{"formula": "Bi3InSn2Se8", "sg": "C2/m", "xc": "r2SCAN+rVV10 shifted to the HSE06 gap", "computed offset of the absorption onset above the band gap [eV]": 0.42, "lowest photon energy with direct absorption coefficient α_dir ≥ 10 μm⁻¹ [eV]": 1.77, "α_direct at λ = 589 nm [per μm]": 30, "ideal solar conversion efficiency of a 0.5 micron thick PV cell without phonon-assisted absorption [%]": 16.5}
{"formula": "AgZn2WO6", "sg": "P21/c", "xc": "r2SCAN shifted to the HSE06 gap", "computed offset of the absorption onset above the band gap [eV]": 0.21, "lowest photon energy with direct absorption coefficient α_dir ≥ 10 μm⁻¹ [eV]": 1.77, "ideal solar conversion efficiency of a 0.5 micron thick PV cell without phonon-assisted absorption [%]": 24.4}
{"formula": "Mn3Cr(PO4)6", "sg": "R3", "xc": "r2SCAN+U shifted to the HSE06 gap", "computed offset of the absorption onset above the band gap [eV]": 0.01, "lowest photon energy with direct absorption coefficient α_dir ≥ 10 μm⁻¹ [eV]": 1.14, "α_direct at λ = 589 nm [per μm]": 13, "ideal solar conversion efficiency of a 0.5 micron thick PV cell without phonon-assisted absorption [%]": 31.5}
{"formula": "GeV2I6", "sg": "C2/m", "xc": "r2SCAN+U+rVV10 shifted to the HSE06 gap", "computed offset of the absorption onset above the band gap [eV]": 0.15, "lowest photon energy with direct absorption coefficient α_dir ≥ 10 μm⁻¹ [eV]": 3.37, "α_direct at λ = 589 nm [per μm]": 0.00, "ideal solar conversion efficiency of a 0.5 micron thick PV cell without phonon-assisted absorption [%]": 6.4}
{"formula": "RbCuCl3", "sg": "C2/c", "xc": "r2SCAN+rVV10 shifted to the HSE06 gap", "computed offset of the absorption onset above the band gap [eV]": 0.04, "lowest photon energy with direct absorption coefficient α_dir ≥ 10 μm⁻¹ [eV]": 3.00, "α_direct at λ = 589 nm [per μm]": 0.00, "ideal solar conversion efficiency of a 0.5 micron thick PV cell without phonon-assisted absorption [%]": 8.2}
{"formula": "RbTlGa2I4", "sg": "P2/m", "xc": "r2SCAN+rVV10 shifted to the HSE06 gap", "computed offset of the absorption onset above the band gap [eV]": 0.21, "lowest photon energy with direct absorption coefficient α_dir ≥ 10 μm⁻¹ [eV]": 3.38, "α_direct at λ = 589 nm [per μm]": 0.00, "ideal solar conversion efficiency of a 0.5 micron thick PV cell without phonon-assisted absorption [%]": 8.3}
{"formula": "Cs2KGaP2", "sg": "Ibam", "xc": "r2SCAN+rVV10 shifted to the HSE06 gap", "computed offset of the absorption onset above the band gap [eV]": 0.25, "lowest photon energy with direct absorption coefficient α_dir ≥ 10 μm⁻¹ [eV]": 2.51, "α_direct at λ = 589 nm [per μm]": 1.9, "ideal solar conversion efficiency of a 0.5 micron thick PV cell without phonon-assisted absorption [%]": 18.6}
{"formula": "K3SrF7", "sg": "Cm", "xc": "r2SCAN shifted to the HSE06 gap", "computed offset of the absorption onset above the band gap [eV]": 0.17, "lowest photon energy with direct absorption coefficient α_dir ≥ 10 μm⁻¹ [eV]": 4.70, "α_direct at λ = 589 nm [per μm]": 0.00, "ideal solar conversion efficiency of a 0.5 micron thick PV cell without phonon-assisted absorption [%]": 5.7}
{"formula": "Cu2HfSe2S", "sg": "C2/m", "xc": "r2SCAN shifted to the HSE06 gap", "computed offset of the absorption onset above the band gap [eV]": 0.29, "lowest photon energy with direct absorption coefficient α_dir ≥ 10 μm⁻¹ [eV]": 2.36, "α_direct at λ = 589 nm [per μm]": 6.6, "ideal solar conversion efficiency of a 0.5 micron thick PV cell without phonon-assisted absorption [%]": 23.5}
{"formula": "ScHTe", "sg": "P-6m2", "xc": "r2SCAN shifted to the HSE06 gap", "computed offset of the absorption onset above the band gap [eV]": 0.05, "lowest photon energy with direct absorption coefficient α_dir ≥ 10 μm⁻¹ [eV]": 2.03, "α_direct at λ = 589 nm [per μm]": 14, "ideal solar conversion efficiency of a 0.5 micron thick PV cell without phonon-assisted absorption [%]": 31.3}
{"formula": "Ag2TeS3", "sg": "Cc", "xc": "r2SCAN shifted to the HSE06 gap", "computed offset of the absorption onset above the band gap [eV]": 0.12, "lowest photon energy with direct absorption coefficient α_dir ≥ 10 μm⁻¹ [eV]": 2.65, "α_direct at λ = 589 nm [per μm]": 0.00, "ideal solar conversion efficiency of a 0.5 micron thick PV cell without phonon-assisted absorption [%]": 14.7}
{"formula": "Fe2NbV3(PO4)6", "sg": "P1", "xc": "r2SCAN+U shifted to the HSE06 gap", "computed offset of the absorption onset above the band gap [eV]": 0.07, "lowest photon energy with direct absorption coefficient α_dir ≥ 10 μm⁻¹ [eV]": 4.75, "α_direct at λ = 589 nm [per μm]": 0.00, "ideal solar conversion efficiency of a 0.5 micron thick PV cell without phonon-assisted absorption [%]": 8.3}
{"formula": "SiH2SeS", "sg": "P1", "xc": "r2SCAN+rVV10 shifted to the HSE06 gap", "computed offset of the absorption onset above the band gap [eV]": 1.85, "lowest photon energy with direct absorption coefficient α_dir ≥ 10 μm⁻¹ [eV]": 4.87, "α_direct at λ = 589 nm [per μm]": 0.00, "ideal solar conversion efficiency of a 0.5 micron thick PV cell without phonon-assisted absorption [%]": 1.4}
{"formula": "NaTl2PaBr8", "sg": "P2/m", "xc": "r2SCAN+rVV10 shifted to the HSE06 gap", "computed offset of the absorption onset above the band gap [eV]": 0.26, "lowest photon energy with direct absorption coefficient α_dir ≥ 10 μm⁻¹ [eV]": 2.76, "α_direct at λ = 589 nm [per μm]": 0.22, "ideal solar conversion efficiency of a 0.5 micron thick PV cell without phonon-assisted absorption [%]": 16.0}
{"formula": "Sr2Pb2YCu3O8", "sg": "Pmna", "xc": "r2SCAN shifted to the HSE06 gap", "computed offset of the absorption onset above the band gap [eV]": 0.04, "lowest photon energy with direct absorption coefficient α_dir ≥ 10 μm⁻¹ [eV]": 2.98, "α_direct at λ = 589 nm [per μm]": 0.00, "ideal solar conversion efficiency of a 0.5 micron thick PV cell without phonon-assisted absorption [%]": 12.3}
{"formula": "CoV(PO4)2", "sg": "P21/m", "xc": "r2SCAN+U shifted to the HSE06 gap", "computed offset of the absorption onset above the band gap [eV]": 0.38, "lowest photon energy with direct absorption coefficient α_dir ≥ 10 μm⁻¹ [eV]": 3.28, "α_direct at λ = 589 nm [per μm]": 0.00, "ideal solar conversion efficiency of a 0.5 micron thick PV cell without phonon-assisted absorption [%]": 10.7}
{"formula": "BiIn2AlSe6", "sg": "C2/c", "xc": "r2SCAN+rVV10 shifted to the HSE06 gap", "computed offset of the absorption onset above the band gap [eV]": 0.39, "lowest photon energy with direct absorption coefficient α_dir ≥ 10 μm⁻¹ [eV]": 2.59, "α_direct at λ = 589 nm [per μm]": 0.12, "ideal solar conversion efficiency of a 0.5 micron thick PV cell without phonon-assisted absorption [%]": 14.6}
{"formula": "Cs4IrO4", "sg": "I4/m", "xc": "r2SCAN+rVV10 shifted to the HSE06 gap", "computed offset of the absorption onset above the band gap [eV]": 0.60, "lowest photon energy with direct absorption coefficient α_dir ≥ 10 μm⁻¹ [eV]": 3.03, "α_direct at λ = 589 nm [per μm]": 0.00, "ideal solar conversion efficiency of a 0.5 micron thick PV cell without phonon-assisted absorption [%]": 2.5}
{"formula": "Rb2KRuF6", "sg": "C2/m", "xc": "r2SCAN shifted to the HSE06 gap", "computed offset of the absorption onset above the band gap [eV]": 4.47, "lowest photon energy with direct absorption coefficient α_dir ≥ 10 μm⁻¹ [eV]": 7.46, "α_direct at λ = 589 nm [per μm]": 0.00, "ideal solar conversion efficiency of a 0.5 micron thick PV cell without phonon-assisted absorption [%]": 0.2}
{"formula": "alpha-YbH2", "xc": "r2SCAN shifted to the HSE06 gap + SOC", "computed offset of the absorption onset above the band gap [eV]": 0.09, "lowest photon energy with direct absorption coefficient α_dir ≥ 10 μm⁻¹ [eV]": 1.72, "α_direct at λ = 589 nm [per μm]": 36, "ideal solar conversion efficiency of a 0.5 micron thick PV cell without phonon-assisted absorption [%]": 27.3}
{"formula": "AuCl", "sg": "I41/amd", "xc": "r2SCAN+rVV10 shifted to the HSE06 gap", "computed offset of the absorption onset above the band gap [eV]": 0.07, "lowest photon energy with direct absorption coefficient α_dir ≥ 10 μm⁻¹ [eV]": 3.25, "α_direct at λ = 589 nm [per μm]": 0.00, "ideal solar conversion efficiency of a 0.5 micron thick PV cell without phonon-assisted absorption [%]": 17.0}
{"formula": "Ra2CuAmO6", "sg": "I4/mmm", "xc": "r2SCAN shifted to the HSE06 gap", "computed offset of the absorption onset above the band gap [eV]": 0.03, "lowest photon energy with direct absorption coefficient α_dir ≥ 10 μm⁻¹ [eV]": 1.85, "α_direct at λ = 589 nm [per μm]": 1.8, "ideal solar conversion efficiency of a 0.5 micron thick PV cell without phonon-assisted absorption [%]": 25.7}
{"formula": "Li5BiS4", "sg": "Immm", "xc": "r2SCAN shifted to the HSE06 gap", "computed offset of the absorption onset above the band gap [eV]": 0.27, "lowest photon energy with direct absorption coefficient α_dir ≥ 10 μm⁻¹ [eV]": 3.69, "α_direct at λ = 589 nm [per μm]": 0.00, "ideal solar conversion efficiency of a 0.5 micron thick PV cell without phonon-assisted absorption [%]": 7.4}
{"formula": "Pb2TeS", "sg": "R-3m", "xc": "r2SCAN shifted to the HSE06 gap + SOC", "computed offset of the absorption onset above the band gap [eV]": 0.03, "lowest photon energy with direct absorption coefficient α_dir ≥ 10 μm⁻¹ [eV]": 1.20, "α_direct at λ = 589 nm [per μm]": 61, "ideal solar conversion efficiency of a 0.5 micron thick PV cell without phonon-assisted absorption [%]": 3.8}